Simulation summary

- pristine tungsten (110) substrate, C atom (in C5H4; bonded to H and 2 C, and to 2 W of the surface; one of 2 alike) of the adsorbed product of the step C5H5* → C5H4* + H* (earlier: Cp is adsorbed alone), coverage 0.88 per nm²: r2SCAN ΔSCF on r2SCAN+rVV10 geometries (remark: its lab check passed, but had no case like this; the product may have lower forms) C 1s binding energy (referenced to the Fermi level, calibrated to one measured line) 284.81 eV
- the reaction Al(CH3CH(CH2)CH3)F* → AlF* + CH3CH(CH2)CH3* on Al/Ru-terminated RuAl(110): harmonic transition-state theory on r2SCAN+rVV10//rev-vdW-DF2 (remark: the same calculation in rev-vdW-DF2 missed its lab check on barriers; the slab's lower magnetic state isn't used) log10 of the rate constant of the forward reaction in s⁻¹ at 200 °C 11.9, log10 of the rate constant of the forward reaction in s⁻¹ at 300 °C 12.1, log10 of the rate constant of the forward reaction in s⁻¹ at 400 °C 12.2, log10(k_rev/s⁻¹) at 300 °C, per site at unit coverages 7.7
- SiH3-SnH3 + HO2⁻ reaction in aqueous solution (Si–Sn bond oxidation, SiGeSn cluster model), 3 further explicit waters, etchant at 1 mol/L, multistep oxidation: PBE0-D3(BJ)/SMD//B3LYP-D4 (remark: this method missed its lab check) Gibbs free energy of the first intermediate (adduct) relative to the separated reactants at 25 °C 21.5 kJ mol⁻¹, ΔG of the second intermediate vs. separated reactants (bond broken, new group bound to the center, 25 °C) -2.2 kJ mol⁻¹, Gibbs free energy of TS3 relative to separated reactants, Sn-O bond formation with O-O cleavage, at 25 °C 30.2 kJ mol⁻¹
- 180° domain wall parallel to (11-20) in AgI (wurtzite, P6_3mc), the armchair inversion boundary: HSE06 on r2SCAN+rVV10 geometries (remark: not checked against measurements; the functionals may have ended in unlike forms of the wall; a lower form on the path isn't counted) domain wall energy per unit area 81.1 mJ/m²
- otherwise clean GaSb(110), reaction Al(CH3)2* → AlCH3* + CH3* (decomposition of an adsorbed fragment; the group's CH3 moves to a surface Ga atom that is bonded to its site, and its Al atom bonds to a surface Ga atom that is bonded to its site) at two bonded surface atoms (Ga-CH3 and Sb-Al(CH3)2), 1.58 nm² cell: HSE06-D3(BJ)//r2SCAN+rVV10 (remark: r2SCAN+rVV10 missed its lab check on barriers; the surface rearranged as it relaxed) energy barrier measured from the start of the path 0.58 eV, reverse activation barrier E_a(rev) 0.05 eV
- bare β-Ga2O3(010), reaction GaCl3(N2H4)2* + 3 H* (on O) → Ga vacancy holding 3 H + GaCl3(N2H4)2(g) at a top Ga atom (originally bonded to 3 O), 1.37 nm² cell: RPBE//r2SCAN+rVV10 (remark: not checked against measurements; a state may be metastable; the surface is metastable, as it has a lower form) ΔE_des of the etch product 0.87 eV
- 2-atom Re cluster on single-layer hexagonal BN, lowest flat-lying form: r2SCAN+rVV10 (remark: the flat form may be barely stable, or a saddle) minimum intra-cluster Re-Re bond length 2.11 angstrom, d_min to surface B 2.30 angstrom, sum of the Bader charges of the cluster atoms 0.36 e, net spin magnetization of the cluster by Hirshfeld partitioning 0.0 μB, cluster adhesion energy referenced to the unrelaxed gas-phase cluster in its supported shape (positive means bound) 0.84 eV
- non-crystalline In–Ga–Zn oxide with [In]:[Ga]:[Zn] = 2:1:2, In atom (with a share of the trapped electrons; neighbours O at 2.16, 2.27, 2.27 and 2.36 Å; nearest metal In at 3.04 Å; 1.6 Å from the defect) at an O vacancy with one H 2.3 Å away (charge -1; as H on metal; the missing O was bonded to 2 In and 1 Zn; the metals nearest to the vacant site are In at 1.6 Å, In at 1.8 Å, Zn at 2.3 Å, Zn at 2.8 Å and Zn at 3.3 Å): DFT-r2SCAN (remark: such values missed their lab check, which had only other elements; a learned potential made the glass; metals trap two of the electrons, and in HSE06 such forms are almost never as stable as charge +1) C_Q (e²qQ/h) of ¹¹⁵In -144 MHz, η (EFG) 0.48
- FE Hf0.5Zr0.5O2(111) (Pca2_1) between (111)-oriented iridium plates with no voltage across them, 6 cation planes thick, ordered alloy, fcc Ir strained to fit the film, abrupt single-domain model, polarization counted from cubic fluorite, with 1 O removed for each outermost cation at its top interface, polarized away from the top interface: LDA on r2SCAN+rVV10 geometries (remark: the same calculation in HSE06 missed its lab check) electron injection barrier at the electrode from which the polarization points away 1.34 eV, electron injection barrier at the electrode to which the polarization points 1.83 eV, φ_Bp at the interface where P points from the electrode into the film 2.62 eV, depth of the valence-band maximum below the electrode Fermi level (P toward the interface) 2.14 eV
- ordered In0.25Al0.75P (P-43m, no. 215), H_P, an ordered alloy, with the pure elements as reservoirs: rev-vdW-DF2 with HSE06 band edges (remark: not checked against measurements) ΔH_f (E_F = E_VBM + E_g/2) 2.89 eV, lowest-formation-energy charge state at midgap 0.00 e
- amorphous InGaZnO4 (cooled at 3 K/ps), In atom (bonded to 5 O; 2.84 Å from the defect) at an O vacancy holding two H (charge +2; as one H on metal and a hydroxyl; the missing O was bonded to 2 In and 2 Zn; nearest metals In at 2.1 Å, In at 2.1 Å, Zn at 2.2 Å, Zn at 2.5 Å and Ga at 3.4 Å): HSE06 on r2SCAN geometries (remark: such values missed their lab check, which had only other elements; a learned potential made the glass) C_Q (e²qQ/h) of ¹¹⁵In 278 MHz
- bare Ru(0001), band of the symmetric N-C stretch of CH3 bonded to N (one mode per cell) at the reacting site before the step NMe2* → MeN=CH2* + H* (earlier: NMe2 is adsorbed alone), 1.0 nm² cell: DFT-PBEsol mean length of the bonds involved in the stretch 1.458 angstrom
- hydroxylated wurtzite ZnO(0001), with 5.6 bridging OH per nm², surface O atom (bonded to Zn, and to C of the adsorbate; accepting an H bond from O; 0.6 Å above the adsorbate-free surface's top heavy atom) beside intact adsorbed hexafluoroacetylacetone (enol), coverage 0.92 per nm²: r2SCAN ΔSCF on r2SCAN+rVV10 geometries (remark: its lab check passed, but had no case like this; the slab has an unscreened polarization field; the slab's own field lowers the top's lines by roughly 0.2 eV against the substrate's; a bond of the surface opens) O 1s BE (vs. E_vac of the adsorbate-free surface, one-point calibration to experiment) 534.20 eV, O 1s binding energy shift relative to the substrate peak 0.92 eV, initial-state contribution to the O 1s core-level shift relative to the substrate peak -0.14 eV
- bare Si(001)-(2×1) surface, biaxial strain +1.5%, reaction C (adatom) + Si (top layer) → C (top layer) + Si (adatom) (an adatom's exchange into the top layer), 2.44 nm² cell: RPBE//r2SCAN+rVV10 (remark: not checked against measurements; a bare dimer is flat rather than buckled in some state; on this stretched face a flat dimer may be lower) reaction barrier, largest energy increase from a minimum to a saddle 0.80 eV
- amorphous Ga-Zn oxide (Ga:Zn = 5:1), O atom (bonded to 3 Ga at 1.87 to 1.92 Å), defect-free, quenched sample 6: HSE06 on r2SCAN geometries (remark: such values missed their lab check; a learned potential made the glass) NQCC C_Q for ¹⁷O 6.34 MHz
- N on Ge's site with added H near the interface of pseudomorphic Si0.5Ge0.5 on Si(001), 3.1 Å into the Si0.5Ge0.5 from interface 1: HISS (remark: one site in one model; the passivant doesn't stay bonded at the defect; not checked against measurements) passivation reaction energy relative to H2 molecules, with the Fermi level at Si0.5Ge0.5 midgap (negative if exothermic) -0.45 eV
- the gas-phase dissociation MnCp(CO)2(NH3)⁺ → MnCp(CO)2 + NH3⁺: ωB97M-V//ωB97X-D3(BJ) (remark: not checked against measurements; the double hybrid and the other functionals disagree; a ground state's spin is unsure) 0 K dissociation energy 5.04 eV
- zirconium carbide ZrC (Fm-3m, no. 225), in tension along [100], other stresses relaxed: DFT-r2SCAN small-strain Young's modulus 429 GPa
- monoclinic ZrO2 (P21/c), F on O's site next to Y on Zr's site, charge -1, spin 1/2, on the O site with 3 Zr at a mean 2.09 Å, about C1 symmetry, nucleus: Zr with 7 O at 2.06 to 2.25 Å, 3.4 Å from the atom with the most spin: PBEsol on HSE06 geometries (remark: hardly checked against measurements for such a metal; much of the isotropic part may be the PAW potential's error; the isotropic part is numerically unsure by about 3 MHz; the orbital term is left out, and may be large; the isotropic part lacks core polarization) isotropic component of the ⁹¹Zr hyperfine tensor -1.21 MHz
- diamond cubic Si, Ni_i–Se_Si center, in its lowest form at each charge: DD-r2SCAN relaxation volume of the defect with charge +2, electron chemical potential at the VBM 10.7 Å³, trace of the relaxation volume tensor for q = +2, E_F at the CBM 5.3 Å³, min. slope of formation energy vs. (001) biaxial tensile strain across orientational variants of the defect, q = +2, E_F = VBM -95 meV/%, maximum dE_f/dε over defect orientations for biaxial tensile strain in the (001) plane, q = +2, E_F at the VBM -62 meV/%, strain derivative of the defect formation energy for uniaxial stress along [110] (tensile strain positive), charge state +2, E_F at the VBM, minimum over defect orientations -56 meV/%, formation energy change per unit tensile strain under [110] uniaxial stress, highest value over orientations, q = +2, E_F at the valence band maximum -19 meV/%
- SiO2/4H-SiC (polar faces), added C atom (bonded to 4 C at 1.61 to 1.69 Å; 5.8 Å into the 4H-SiC from the interface at the Si face (0001) of 4H-SiC) at C on Si's site (charge 0; 5.8 Å into the 4H-SiC from the interface at the Si face (0001) of 4H-SiC) in a stack: PBEsol ΔSCF on HSE06 geometries (remark: atoms' shifts narrowly missed their lab check; one small model of the interface) ΔBE(C 1s) vs. the interior average of defect-free 4H-SiC 3.11 eV, initial-state C 1s CLS vs. the mean line of the defect-free 4H-SiC interior 3.17 eV, final-state contribution to the C 1s core-level shift relative to the mean line inside defect-free 4H-SiC -0.06 eV
- ordered Hf0.5Zr0.5O2 (Pc, no. 7), Y_Zr–Y_Hf center, polar orthorhombic phase, Hf and Zr in alternate (001) planes, charge -1, spin 1/2, about C1 symmetry, nucleus: Y with 8 O at 2.15 to 2.98 Å, part of the defect, 2.38 Å from the atom with the most spin: r2SCAN on HSE06 geometries (remark: this charge is never the stable one; the isotropic part lacks core polarization) ⁸⁹Y Fermi contact coupling a_iso 1.04 MHz, A_dip(⁸⁹Y) (A∥ = A_iso + 2A_dip) -0.60 MHz
- SiH2I2* → SiHI2* + H* on Si-terminated IrSi(011) (b < a < c) with 19.1 Ir nm⁻² preadsorbed, 1.57 nm² cell: harmonic transition-state theory on r2SCAN+rVV10//rev-vdW-DF2 (remark: the same calculation in rev-vdW-DF2 missed its lab check on clean surfaces' barriers; the surface itself rearranges; an adsorbed state may be short-lived; the saddle has no imaginary mode on a rigid slab) log10(k_rev/s⁻¹) at 300 °C, per site at unit coverages -7.2
- Zn_Hf near the a-HfO2/a-InGa3Zn2O8 interface, 0.1 Å into the amorphous InGa3Zn2O8 from interface 1, at a site bonded to 6 O: HISS (remark: one site in one model; shallow levels aren't counted; includes a wider rearrangement of the stack; its depth differs with its charge) stable charge state at the a-InGa3Zn2O8 VBM 2 e, defect charge state with the Fermi level at the conduction band edge of amorphous InGa3Zn2O8 -2 e
- amorphous indium-gallium oxide (1:2 In:Ga), O atom (bonded to 1 In and 2 Ga at 1.82 to 2.09 Å), defect-free, quenched sample 5: DFT-r2SCAN (remark: such values missed their lab check; a learned potential made the glass) NQCC C_Q for ¹⁷O 3.72 MHz, η (EFG) 0.62
- amorphous indium-zinc oxide (2:1 In:Zn), nearest metal to an H on metal at two interstitial H from a split H2 (charge 0): LAK on r2SCAN geometries (remark: such values missed their lab check; a learned potential made the glass) ⁶⁷Zn nuclear quadrupole coupling constant C_Q (mean absolute value, 4 sites with Zn in that position) 18.5 MHz, min abs(C_Q) of ⁶⁷Zn over 4 sites where the atom is Zn 15.4 MHz, largest absolute ⁶⁷Zn NQCC (C_Q) of 4 sites with Zn in that position 22.2 MHz, 1σ width of the distribution of zinc-67 quadrupolar coupling (C_Q) magnitudes over 4 Zn sites 3.4 MHz
- the reaction Sc(Me-amd)Cp2* → Sc(Me-amd)(Cp)* + (Cp)* on Sc/Si-terminated ScSi(010) (axes c < a < b), Me-amd: N,N'-dimethylacetamidinate: optB88-vdW//rev-vdW-DF2 (remark: this method puts whole depositions too far uphill; an adsorbate's ring lies on the surface, and has nearly left its metal) ΔE_rxn (species adsorbed separately) -0.67 eV
- bare amorphous Al2O3 substrate, surface Al atom (bonded to 4 O; 2.4 Å below the adsorbate-free surface's top heavy atom) beside intact adsorbed AlCl3, coverage 0.90 per nm²: r2SCAN+rVV10 (remark: one small patch, and a learned potential made the glass; partly dissociated, with a bond stretched by over 18%; a bond of the surface opens) d_min(Al–O) 1.76 angstrom, longest Al–O bond length 1.79 angstrom
- amorphous gallium-zinc oxide (2:1 Ga:Zn), O atom (bonded to 3 Ga; 2.65 Å from the defect) at an O vacancy holding two H (charge +2; as one H on metal and a hydroxyl; the missing O was bonded to 2 Ga and 1 Zn; nearest metals Zn at 1.7 Å, Ga at 1.8 Å, Ga at 3.1 Å, Ga at 3.3 Å and Ga at 3.3 Å): HSE06 on r2SCAN geometries (remark: such values missed their lab check; a learned potential made the glass; includes a lasting rearrangement of the glass) NQCC C_Q for ¹⁷O 5.56 MHz
- amorphous Al2O3/amorphous In3GaZn2O8 heterostructure, Zn atom (bonded to 4 O at 1.93 to 2.02 Å; 3.1 Å from the defect's centre; 0.5 Å into the amorphous In3GaZn2O8 from the interface) at an O vacancy with added NH (charge +6; 0.6 Å into the amorphous In3GaZn2O8 from the interface) in a stack: r2SCAN ΔSCF on HSE06 geometries (remark: atoms' shifts narrowly missed their lab check; one small model of the interface; includes a wider rearrangement of the stack; an unsure alignment; atoms move off their sites; the passivant doesn't stay bonded at the defect) Zn 2p core-level shift relative to the same atom in the defect-free structure 1.53 eV
- HfO2, polar orthorhombic Pca21 structure, O sublattice 3.12% vacant with no charge compensation, (001) film at +2% biaxial strain, Hf32O62 cell, lowest unconstrained path found for polarization reversal in 32 formula units: r2SCAN+rVV10 (remark: not checked against measurements; the path passes a structure below both polar states; the saddle is unconfirmed; its saddle is one of uniform reversal; a path that begins at a vacancy wasn't tried) ferroelectric switching energy barrier 34.7 meV per formula unit
- ordered In0.5Al0.5P (P-4m2, no. 115), Co_In: r2SCAN with HSE06 band edges (remark: a charge may not be stable; this method missed its lab check) lowest stable charge state q -2 e